First-principles data

With PBEsol, we obtain for Sc3Co2Al4 intermetallic in P-6 (non-spin-polarized) a volume of 16.1 Å³/atom.
With r2SCAN, we obtain for La4PTe2Se in P2/m a volume of 31.1 Å³/atom.